{"compound": "tetragonal Ti₂VMo₅", "space_group": "I4/mmm, No. 139", "system": "neutral antisite Ti on the Mo sublattice (next to 8 Mo), 32-atom cell", "method": "r2SCAN", "DOS near EF (about ±0.4 eV) [states/eV per atom]": 1.104}
{"compound": "(001) orthorhombic Sr₂FeO₃ surface", "space_group": "Immm, No. 71", "system": "12.4 Å film", "method": "HSE06", "ionization potential [eV]": 2.39}